Q: What does rev-vdW-DF2 give for SiCN2H5BrCl2 (Pmm2)?
A: The volume is 15.0 Å³ per atom.